First-principles data

- amorphous In-Ga-Zn oxide (In:Ga:Zn = 1:1:4), In atom (with a share of the trapped electrons; neighbours O at 2.06, 2.09 and 2.13 Å; nearest metal Zn at 2.72 Å; 1.82 Å from the defect) at an O vacancy holding one H (charge -1; as H on metal; the missing O was bonded to 1 In and 2 Zn; nearest metals Zn at 1.6 Å, Zn at 1.8 Å, In at 1.8 Å, Zn at 2.8 Å and In at 2.9 Å): r2SCAN ΔSCF (remark: not checked against measurements; a learned potential made the glass; metals trap two of the electrons, and in HSE06 such forms are almost never as stable as charge +1; without the cell's charged background, about 0.2 eV higher per unit of positive charge) ΔBE(In 3d) relative to the In mean in the defect-free film -0.56 eV
- a-InGaZnO (In:Ga:Zn = 2:1:2), In atom (neighbours O at 2.07, 2.13, 2.20 and 2.21 Å; H at 1.83 Å; nearest metal Ga at 2.94 Å; 1.83 Å from the defect) at interstitial H (charge -1; as H on metal; nearest metals In at 1.8 Å, In at 2.0 Å, Zn at 2.4 Å, Zn at 2.7 Å and In at 3.2 Å): LAK ΔSCF on r2SCAN geometries (remark: not checked against measurements; a learned potential made the glass; usually not the lowest form at this charge; without the cell's charged background, about 0.2 eV higher per unit of positive charge) ΔBE(In 3d) relative to the In mean in the defect-free film -0.01 eV
- amorphous oxide of In and Ga in the atomic ratio 2:1, In atom (neighbours O at 2.12, 2.18, 2.19, 2.24 and 2.37 Å; H at 1.79 Å; nearest metal In at 3.20 Å; 1.79 Å from the defect) at an O vacancy holding one H (charge -1; as H on metal; the missing O was bonded to 2 In and 1 Ga; nearest metals Ga at 1.6 Å, In at 1.9 Å, In at 2.4 Å, In at 3.1 Å and Ga at 3.1 Å): HSE06 ΔSCF on r2SCAN geometries (remark: not checked against measurements; a learned potential made the glass; metals trap two of the electrons, and in HSE06 such forms are almost never as stable as charge +1; without the cell's charged background, about 0.2 eV higher per unit of positive charge) ΔBE(In 3d) relative to the In mean in the defect-free film -0.08 eV
- amorphous InGaZnO4 (a-InGaZnO4), In atom (neighbours O at 2.10, 2.20, 2.23, 2.24 and 2.41 Å; H at 1.80 Å; nearest metal Zn at 3.09 Å; 1.8 Å from the defect) at an O vacancy with one H 3.4 Å away (charge -1; as H on metal; the missing O was bonded to 3 In and 1 Ga; the metals nearest to the vacant site are Ga at 1.5 Å, Zn at 1.9 Å, Ga at 2.2 Å, Zn at 3.2 Å and Ga at 3.3 Å): HSE06 ΔSCF on r2SCAN geometries (remark: not checked against measurements; a learned potential made the glass; metals trap two of the electrons, and in HSE06 such forms are almost never as stable as charge +1; without the cell's charged background, about 0.2 eV higher per unit of positive charge) ΔBE(In 3d) relative to the In mean in the defect-free film -0.33 eV
- amorphous In-Ga-Zn oxide (In:Ga:Zn = 2:1:1), metal atom (of those within 4 Å) whose 1s level changes most at an O vacancy (charge +2): HSE06 ΔSCF on r2SCAN geometries (remark: not checked against measurements; a learned potential made the glass; without the cell's charged background, about 0.2 eV higher per unit of positive charge; some sites include a lasting rearrangement of the glass) In 3d BE shift vs. the defect-free film's In mean (average of 17 In sites) 0.45 eV, lowest shift in In 3d core-electron binding energy (ΔCEBE) among 17 indium sites, measured from the indium mean in the defect-free film -0.80 eV, In 3d core-level shift (CLS) from the mean In 3d BE of the defect-free film, maximum across the 17 sites that are In 0.92 eV, mean In 3d core-level binding-energy shift over the 9 sites bonded to 5 O (relative to the In mean in the defect-free film) 0.43 eV
- a-InGaZnO (In:Ga:Zn = 4:1:1), In atom (with a share of the trapped electrons; neighbours O at 2.09, 2.18, 2.19 and 2.43 Å; nearest metal Zn at 2.64 Å; 1.78 Å from the defect) at an O vacancy with one H 3.6 Å away (charge -1; as H on metal; the missing O was bonded to 2 In, 1 Ga and 1 Zn; the metals nearest to the vacant site are Zn at 1.8 Å, In at 1.8 Å, Zn at 2.5 Å, In at 2.7 Å and In at 3.5 Å): LAK ΔSCF on r2SCAN geometries (remark: not checked against measurements; a learned potential made the glass; it may ionize in a larger cell; metals trap two of the electrons, and in HSE06 such forms are almost never as stable as charge +1; without the cell's charged background, about 0.2 eV higher per unit of positive charge) ΔBE(In 3d) relative to the In mean in the defect-free film -0.53 eV
- amorphous In-Ga oxide (In:Ga = 1:1), In atom (with a share of the trapped electrons; neighbours O at 2.15, 2.18, 2.23 and 2.27 Å; nearest metal In at 2.77 Å; 3.96 Å from the defect) at interstitial H (charge -1; as a hydroxyl; nearest metals Ga at 2.4 Å, In at 2.5 Å, In at 2.6 Å, Ga at 2.6 Å and Ga at 2.8 Å): LAK ΔSCF on r2SCAN geometries (remark: not checked against measurements; a learned potential made the glass; it may ionize in a larger cell; metals trap two of the electrons, and in HSE06 such forms are almost never as stable as charge +1; includes a lasting rearrangement of the glass; without the cell's charged background, about 0.2 eV higher per unit of positive charge) ΔBE(In 3d) relative to the In mean in the defect-free film -0.57 eV
- a-InGaZnO (In:Ga:Zn = 1:1:2), In atom (with a share of the trapped electrons; neighbours O at 2.10, 2.19, 2.20 and 2.30 Å; nearest metal Zn at 2.87 Å; 1.86 Å from the defect) at an O vacancy (charge 0; the missing O was bonded to 1 In, 1 Ga and 2 Zn; nearest metals Zn at 1.8 Å, In at 1.9 Å, Zn at 1.9 Å, Ga at 2.5 Å and Zn at 3.4 Å): HSE06 ΔSCF on r2SCAN geometries (remark: not checked against measurements; a learned potential made the glass) ΔBE(In 3d) relative to the In mean in the defect-free film -0.06 eV
- amorphous oxide of In and Zn in the atomic ratio 1:1, In atom (neighbours O at 2.16, 2.21, 2.23, 2.25 and 2.32 Å; H at 1.80 Å; nearest metal Zn at 2.98 Å; 1.8 Å from the defect) at interstitial H (charge -1; as H on metal; nearest metals In at 1.8 Å, In at 2.7 Å, Zn at 2.9 Å, In at 2.9 Å and Zn at 3.5 Å): HSE06 ΔSCF on r2SCAN geometries (remark: not checked against measurements; a learned potential made the glass; the structure isn't a minimum in HSE06; usually not the lowest form at this charge; without the cell's charged background, about 0.2 eV higher per unit of positive charge) ΔBE(In 3d) relative to the In mean in the defect-free film -0.41 eV
- ZB indium monophosphide, (C_P + H_i) complex, charge 0, atom: In with 1 C at 2.22 Å and 3 P at 2.58 to 2.60 Å, 2.2 Å from the defect: r2SCAN ΔSCF (remark: such values missed their lab check, which had only other elements; one k-point can split like atoms by about 0.3 eV) ΔBE(In 3d) vs. defect-free bulk -0.23 eV, initial-state contribution to the In 3d core-level shift relative to the perfect crystal -0.29 eV, final-state relaxation contribution to the In 3d BE shift from the perfect-lattice value 0.06 eV
- a-InGaZnO (In:Ga:Zn = 2:3:1), In atom (with a share of the trapped electrons; neighbours O at 2.16, 2.19 and 2.28 Å; nearest metal In at 2.95 Å; 2.47 Å from the defect) at interstitial H (charge -1; as a hydroxyl; nearest metals Zn at 2.4 Å, In at 2.5 Å, In at 2.5 Å, Ga at 2.7 Å and Ga at 2.7 Å): HSE06 ΔSCF on r2SCAN geometries (remark: not checked against measurements; a learned potential made the glass; metals trap two of the electrons, and in HSE06 such forms are almost never as stable as charge +1; without the cell's charged background, about 0.2 eV higher per unit of positive charge) ΔBE(In 3d) relative to the In mean in the defect-free film -0.44 eV
- a-InGaZnO (In:Ga:Zn = 3:1:1), In atom (with a share of the trapped electrons; neighbours O at 2.06, 2.14 and 2.15 Å; nearest metal In at 2.80 Å; 5.17 Å from the defect) at interstitial H (charge -1; as a hydroxyl; nearest metals Zn at 2.3 Å, In at 2.4 Å, In at 2.5 Å, In at 3.0 Å and In at 3.2 Å): LAK ΔSCF on r2SCAN geometries (remark: not checked against measurements; a learned potential made the glass; it may ionize in a larger cell; metals trap two of the electrons, and in HSE06 such forms are almost never as stable as charge +1; without the cell's charged background, about 0.2 eV higher per unit of positive charge) ΔBE(In 3d) relative to the In mean in the defect-free film -0.58 eV
- a-InGaZnO (In:Ga:Zn = 10:1:1), metal with a share of the trapped electrons at an O vacancy (charge 0): r2SCAN ΔSCF (remark: not checked against measurements; a learned potential made the glass; some sites may ionize in a larger cell; some sites include a lasting rearrangement of the glass) mean In 3d core-level binding-energy shift over the 11 sites bonded to 5 O (relative to the In mean in the defect-free film) -0.25 eV
- amorphous oxide of In and Zn in the atomic ratio 5:1, In atom (with a share of the trapped electrons; neighbours O at 2.06, 2.06, 2.15 and 2.41 Å; nearest metal In at 2.83 Å; 4.22 Å from the defect) at interstitial H (charge -1; as a hydroxyl; nearest metals In at 2.6 Å, In at 3.0 Å, In at 3.0 Å, In at 3.3 Å and In at 3.3 Å): LAK ΔSCF on r2SCAN geometries (remark: not checked against measurements; a learned potential made the glass; the structure isn't a minimum in HSE06; it may ionize in a larger cell; metals trap two of the electrons, and in HSE06 such forms are almost never as stable as charge +1; includes a lasting rearrangement of the glass; without the cell's charged background, about 0.2 eV higher per unit of positive charge) ΔBE(In 3d) relative to the In mean in the defect-free film -0.66 eV
- amorphous In2O3 (a-In2O3), In atom (neighbours O at 2.05, 2.06, 2.19 and 2.45 Å; H at 1.83 Å; nearest metal In at 3.12 Å; 1.83 Å from the defect) at an O vacancy holding one H (charge +1; as H on metal; the missing O was bonded to 4 In; nearest metals In at 2.0 Å, In at 2.3 Å, In at 2.4 Å, In at 2.8 Å and In at 4.0 Å): LAK ΔSCF on r2SCAN geometries (remark: not checked against measurements; a learned potential made the glass; without the cell's charged background, about 0.2 eV higher per unit of positive charge) ΔBE(In 3d) relative to the In mean in the defect-free film 0.64 eV
- a-InGaZnO (In:Ga:Zn = 3:2:1), In atom (neighbours O at 1.98, 2.09, 2.12, 2.20 and 2.29 Å; nearest metal Ga at 2.93 Å; 2.26 Å from the defect) at an O vacancy (charge +2; the missing O was bonded to 1 In, 2 Ga and 1 Zn; nearest metals In at 2.3 Å, Zn at 2.4 Å, Ga at 2.6 Å, Ga at 2.7 Å and Ga at 3.1 Å): HSE06 ΔSCF on r2SCAN geometries (remark: not checked against measurements; a learned potential made the glass; without the cell's charged background, about 0.2 eV higher per unit of positive charge) ΔBE(In 3d) relative to the In mean in the defect-free film 0.26 eV
- amorphous Al2O3 on amorphous In3GaZn2O8, In atom (bonded to 5 O at 2.08 to 2.24 Å; 2.5 Å from the defect's centre; 7.0 Å into the amorphous In3GaZn2O8 from the other interface) at an O vacancy with added 2 H (charge +4; 6.8 Å into the amorphous In3GaZn2O8 from the interface) in a stack: HSE06 ΔSCF (remark: atoms' shifts narrowly missed their lab check; one small model of the interface; includes a wider rearrangement of the stack; an unsure alignment; the passivant doesn't stay bonded at the defect; the defect has rebonded away from its first site) In 3d core-level shift relative to the same atom in the defect-free structure 1.42 eV
- amorphous oxide of In and Zn in the atomic ratio 1:5, In atom (neighbours O at 2.14, 2.17, 2.23, 2.31 and 2.34 Å; H at 1.81 Å; nearest metal Zn at 2.75 Å; 1.81 Å from the defect) at interstitial H (charge -1; as H on metal; nearest metals In at 1.8 Å, Zn at 1.8 Å, Zn at 2.8 Å, Zn at 2.9 Å and Zn at 3.0 Å): r2SCAN ΔSCF (remark: not checked against measurements; a learned potential made the glass; usually not the lowest form at this charge; without the cell's charged background, about 0.2 eV higher per unit of positive charge) ΔBE(In 3d) relative to the In mean in the defect-free film -0.45 eV
- a-InGaZnO (In:Ga:Zn = 2:1:3), In atom (with a share of the trapped electrons; neighbours O at 2.05, 2.15, 2.39 and 2.60 Å; nearest metal Zn at 2.55 Å; 3.89 Å from the defect) at an O vacancy holding one H (charge -1; as H on metal; the missing O was bonded to 3 In and 1 Zn; nearest metals In at 2.0 Å, Zn at 2.4 Å, In at 2.4 Å, In at 2.5 Å and Zn at 2.9 Å): HSE06 ΔSCF on r2SCAN geometries (remark: not checked against measurements; a learned potential made the glass; metals trap two of the electrons, and in HSE06 such forms are almost never as stable as charge +1; includes a lasting rearrangement of the glass; without the cell's charged background, about 0.2 eV higher per unit of positive charge) ΔBE(In 3d) relative to the In mean in the defect-free film -0.11 eV
- amorphous oxide of In and Ga in the atomic ratio 1:5, In atom (neighbours O at 2.07, 2.10, 2.12, 2.20, 2.39 and 2.44 Å; nearest metal Ga at 2.98 Å), defect-free, quenched sample 5: LAK ΔSCF on r2SCAN geometries (remark: not checked against measurements; a learned potential made the glass) ΔBE(In 3d) relative to the In mean in the defect-free film 0.06 eV
- a-InGaZnO (In:Ga:Zn = 4:2:3), In atom (neighbours O at 2.10, 2.13, 2.15, 2.15 and 2.20 Å; nearest metal Zn at 3.24 Å; 2.14 Å from the defect) at an O vacancy (charge +2; the missing O was bonded to 2 In, 1 Ga and 1 Zn; nearest metals In at 2.1 Å, Zn at 2.3 Å, Ga at 2.5 Å, In at 2.7 Å and In at 3.4 Å): r2SCAN ΔSCF (remark: not checked against measurements; a learned potential made the glass; without the cell's charged background, about 0.2 eV higher per unit of positive charge) ΔBE(In 3d) relative to the In mean in the defect-free film 0.46 eV
- amorphous oxide of In and Zn in the atomic ratio 2:1, In atom (neighbours O at 2.05, 2.18, 2.19, 2.24 and 2.56 Å; H at 1.79 Å; nearest metal Zn at 3.02 Å; 1.79 Å from the defect) at an O vacancy holding two H (charge 0; as two H on metals; the missing O was bonded to 4 In; nearest metals In at 1.9 Å, In at 2.1 Å, In at 2.4 Å, In at 2.6 Å and In at 3.4 Å): LAK ΔSCF on r2SCAN geometries (remark: not checked against measurements; a learned potential made the glass) ΔBE(In 3d) relative to the In mean in the defect-free film -0.08 eV
- amorphous oxide of In and Ga in the atomic ratio 1:2, In atom (with a share of the trapped electrons; neighbours O at 2.15, 2.21, 2.26, 2.41 and 2.58 Å; nearest metal Ga at 2.79 Å; 1.75 Å from the defect) at an O vacancy (charge 0; the missing O was bonded to 2 In and 1 Ga; nearest metals Ga at 1.5 Å, In at 1.8 Å, In at 2.3 Å, Ga at 3.4 Å and Ga at 3.4 Å): r2SCAN ΔSCF (remark: not checked against measurements; a learned potential made the glass) ΔBE(In 3d) relative to the In mean in the defect-free film -0.04 eV
- amorphous In-Zn oxide (In:Zn = 1:3), In atom (with a share of the trapped electrons; neighbours O at 2.12, 2.17, 2.27 and 2.31 Å; nearest metal Zn at 2.85 Å; 1.68 Å from the defect) at an O vacancy (charge 0; the missing O was bonded to 1 In and 3 Zn; nearest metals In at 1.7 Å, Zn at 1.8 Å, Zn at 2.1 Å, Zn at 2.5 Å and In at 3.3 Å): HSE06 ΔSCF on r2SCAN geometries (remark: not checked against measurements; a learned potential made the glass; it may ionize in a larger cell) ΔBE(In 3d) relative to the In mean in the defect-free film -0.96 eV